Computed values

An I atom (bonded to Al of the surface) of reacted SiH2I2 (split into H2ISi (on Al and N) and I (on Al)) on clean AlN(10-10) (θ = 1.08 nm⁻²) was studied in r²SCAN+rVV10 (remark: other products may be lower), where its d(I–Al_surf) equals 2.60 Å and its height h above the top non-H atom of the adsorbate-free slab equals 2.5 Å.

diffusion of the substitutional S–Al-vacancy pair along the Σ3 (112)[1-10] STGB of CsCl-type RuAl was studied in r2SCAN (remark: not checked against measurements; the defect's lowest form includes an antisite, and might come apart; not relaxed in its magnetic state), where its energy of the defect at the boundary minus that of the same defect in bulk RuAl equals -0.37 eV.

Within RPBE on rescaled r²SCAN geometries, P trapped at a vacancy of Al in Al$_{2}$Pt [Fm-3m, No. 225] (P neighbouring 4 Pt and 6 Al, vacancy creation included, P from PH$_{3}$ precursor giving off H$_{2}$, Al removed to its elemental phase) (remark: not checked against measurements) is found to have a solution energy without ZPE correction of 1.01 eV and a ZPE-corrected solution energy (ZPE from r2SCAN) of 0.83 eV.

Within HSE06 on r²SCAN geometries, an O atom (bonded to 3 In and 1 Zn; 2.44 Å from the defect) at an O vacancy (charge +2; the missing O was bonded to 3 In and 1 Zn; nearest metals In at 2.0 Å, Zn at 2.2 Å, In at 2.2 Å, In at 2.9 Å and Zn at 3.1 Å) in a-InGaZnO (In:Ga:Zn = 10:1:1) (remark: such values missed their lab check; a learned potential made the glass; includes a lasting rearrangement of the glass) is found to have a ¹⁷O C_Q of -2.67 MHz.

The reaction Si-H* + SiH3(NMe2) → Si-SiH3* + HNMe2 (ligand exchange on a hydrogen-ended surface) on dimerized silicon (100)-(2×1) with one Si–H bond per dimer atom (cell area 1.18 nm²) was studied in transition-state theory on r²SCAN+rVV10 (remark: not checked against measurements), where its log10 of the pseudo-first-order rate constant (s⁻¹) for reaction of a free site with the gas at 1 Torr and 100 °C equals -9.1, its log10 of the pseudo-first-order rate constant (s⁻¹) for reaction of a free site with the gas at 1 Torr and 200 °C equals -7.1, its log10 of the pseudo-first-order rate constant (s⁻¹) for reaction of a free site with the gas at 1 Torr and 300 °C equals -5.7, its log10 of the pseudo-first-order rate constant (s⁻¹) for reaction of a free site with the gas at 1 Torr and 400 °C equals -4.8, its base-10 log of the elementary-step rate constant, in s⁻¹, from the adsorbed initial state at 100 °C equals -2.0 and its base-10 log of the elementary-step rate constant, in s⁻¹, from the adsorbed initial state at 200 °C equals 0.9.

Interstitial Ag in rhombohedral LaAlO3 [R-3c] (in the lowest form on its migration path) was studied in PBEsol (remark: rough, as the host's stress is far from linear; a rival form or path lies close; not checked against measurements), where its min eig(P$_{ij}$), elastic dipole tensor, q = +1, E$_{F}$ − E$_{VBM}$ = 0 (positive for expansion) equals 22.5 eV, its middle of the three eigenvalues of the elastic dipole P, charge state q = +1, Fermi level pinned at the VBM, P > 0 for expansion equals 27.6 eV and its maximum principal elastic dipole, charge +1, E$_{F}$ − E$_{VBM}$ = 0 (positive for expansion) equals 36.7 eV.

An O atom (bonded to 2 In and 2 Zn; 2.97 Å from the defect) at interstitial H (charge -1; as H on metal; nearest metals In at 1.8 Å, Zn at 2.2 Å, Zn at 2.5 Å, In at 2.7 Å and In at 3.0 Å) in a-InZnO (In:Zn = 2:1) was studied in r2SCAN (remark: such values missed their lab check; a learned potential made the glass; usually not the lowest form at this charge; includes a lasting rearrangement of the glass), where its ¹⁷O C_Q equals 1.20 MHz and its asymmetry parameter of the nuclear quadrupole interaction equals 0.54.

the gas-phase ion-pair formation e⁻ + Sn(allyl)2 → Sn(allyl)⁺ + allyl⁻ + e⁻ was studied in CCSD(T)//ωB97X-D3(BJ) (remark: not checked against measurements), where its thermochemical onset at 0 K equals 7.81 eV.

Within PBEsol, monolayer MoSe$_{2}$ with an adsorbed Sn_3 cluster (lowest total energy among the structures sampled, no cluster-surface reaction) (remark: the same calculation in r2SCAN+rVV10 missed its lab check) is found to have a binding energy per atom relative to isolated adatoms (positive = bound) of 1.30 eV and an adatom detachment energy (one atom, final state an isolated adatom) of 2.01 eV.

SiHCl$_{3}$ on NbSi$_{2}$(10-12) with Si termination and an Cl precoverage of 9.1 per nm² (supercell area of 1.53 nm²) was studied in RPBE//rev-vdW-DF2 (remark: the same calculation in rev-vdW-DF2 missed its lab check on clean surfaces; the surface itself rearranges; the layer rearranges into a lower form than its reference; an adsorbed state may be short-lived; the layer has a lower arrangement that the search missed; the search may have missed a lower arrangement of the layer; may include a further rebuilding of the surface), where its adsorption energy, with more negative values meaning stronger binding equals 0.26 eV and its change in adsorption energy relative to the clean surface (positive = weaker binding) equals 0.05 eV.

Within HSE06 on r²SCAN geometries, an In atom (bonded to 5 O; 2.74 Å from the defect) at an O vacancy holding two H (charge 0; as one H on metal and a hydroxyl; the missing O was bonded to 2 In and 1 Ga; nearest metals Ga at 1.9 Å, In at 2.3 Å, In at 2.5 Å, Zn at 3.2 Å and Zn at 3.8 Å) in a-InGaZnO (In:Ga:Zn = 5:1:6) (remark: such values missed their lab check, which had only other elements; a learned potential made the glass; it may ionize in a larger cell) is found to have a QCC C_Q for In-115 of 196 MHz.

A C atom (in C4H10AlO; bonded to 3 H and C; one of 2 alike) of the adsorbed product of the step N-H* + AlMe2(OiPr) → N-AlMe(OiPr)* + CH4 on NH-terminated TiN(111) (1 ML of NH on the sites of the next N layer) (θ = 1.08 nm⁻²) was studied in r²SCAN on r²SCAN+rVV10 geometries (remark: an idealized termination; the product may have lower forms), where its ground-state Bader charge of C equals 0.03 e and its max–min spread in initial-state C 1s chemical shifts among like atoms equals 0.12 eV.

diffusion of the substitutional W–Al-vacancy pair along the Σ3 (111)[1-10] STGB of CsCl-type IrAl was studied in RPBE (remark: not checked against measurements), where its energy barrier to migration along [1-10] equals 1.80 eV, its energy barrier to migration along [11-2] equals 1.80 eV, its lowest-direction migration energy relative to bulk equals -1.80 eV and its migration barrier in the easiest direction minus the bulk's, plus the segregation energy equals -2.49 eV.

A surface Hf atom (bonded to 5 O, and to F of the adsorbate; 0.8 Å below the adsorbate-free surface's top heavy atom) beside intact adsorbed XeF2 on clean (001)-oriented monoclinic HfO$_{2}$ surface (θ = 0.95 nm⁻²) was studied in r²SCAN on r²SCAN+rVV10 geometries (remark: the surface is metastable, as it has a lower form; at best metastable, as a reacted form is lower), where its ground-state Bader charge of Hf equals 2.62 e and its Bader charge on Hf in the core-hole state, including the charge of the hole equals 2.76 e.

One Ne atom in non-crystalline InGaZnO$_{4}$ was studied in PBE0-D3(BJ) on r²SCAN+rVV10 geometries (remark: not checked against measurements; a learned potential made the glass; in some cells a lower path may be missing, or the top is approximate, as no saddle converged), where its energy barrier for permeation from the gas phase to the highest saddle point on the most favourable path through the glass, median across 5 simulation cells equals 2.55 eV and its overall diffusion barrier along the optimal minimum-energy path (MEP) through the glass, referenced to the lowest-energy site (5-cell median) equals 2.05 eV.

Within rev-vdW-DF2, SiH3Cl adsorbed on Si-terminated CoSi2(111) precovered with 1.8 PF3 per nm² (1.12 nm² cell) is found to have a d(Si–H) in the adsorbate of 1.49 Å and a d(Si–Cl) in the adsorbate of 2.08 Å.